According to HISS, an O vacancy with 2 La in place of 2 Hf beside it near the interface of amorphous HfO2 on amorphous SiO2 (2.7 Å into the amorphous HfO2 from interface 1) (remark: one site in one model; includes a wider rearrangement of the stack; a lower structure may be missing; a hybrid's energy for a metal is a doubtful reference; not checked against measurements) has a passivation reaction energy (negative if exothermic) exchanging atoms with double hcp La and hcp Hf (Fermi level at mid-gap of amorphous HfO2) of -0.11 eV.